Simulation summary

VCr (Pm-3m, #221) was studied in SCAN (remark: doubtful), where its mixing energy relative to V and Cr in the Im-3m structure equals -81.58 meV per atom.